First-principles data

Mg₅IrAu in P4/mmm, Au-197 Moessbauer spectrometry
functional: r²SCAN
quadrupolar splitting for Au: 2.15 mm/s
V_zz(Au): 20.3 ×10²¹ V/m²
(V_xx − V_yy)/V_zz at the Au site: 0.00

amorphous SrO on monolayer MoSe2
functional: r²SCAN
remark: a learned potential made the glass; this method failed its lab check
ρ (insulator): 4.264 g cm⁻³
optical permittivity of the dielectric: 3.365

ordered Ba₀.₇₅Sr₀.₂₅ in Cmcm
functional: r²SCAN
density of states at the Fermi level: 0.89 per eV per atom

TlHgIrF6 in P-31c
functional: r²SCAN
V_zz(Ir): -6.19 ×10²¹ V/m²
(V_xx − V_yy)/V_zz at the Ir site: 0.00
magnitude of e²qQ/h at the Ir site: 122 MHz
highest-frequency Ir NQR line: 61.1 MHz